Computed values

LaMg2Bi2(11-21) surface [P-3m1, no. 164] | PBEsol | surface energy σ 0.49 J/m^2